DFT results

With DFT-PBE, we obtain for Ni$_{3}$Au$_{5}$ (P4mm, tetragonal) a ΔE$_{f}$ of 0.1 eV/atom.